amorphous InGaZnO4, O atom (bonded to 1 Ga and 2 Zn; 3.46 Å from the defect) at interstitial H (charge -1; as a hydroxyl; nearest metals Zn at 2.5 Å, Ga at 2.6 Å, Ga at 2.6 Å, Zn at 2.7 Å and In at 3.0 Å) by DFT (r2SCAN) (remark: such values missed their lab check; a learned potential made the glass; it may ionize in a larger cell; metals trap two of the electrons, and in HSE06 such forms are almost never as stable as charge +1; includes a lasting rearrangement of the glass; the sign means little, as η is near 1) → ¹⁷O quadrupolar coupling constant C_Q -2.74 MHz, electric-field-gradient (EFG) asymmetry η 0.93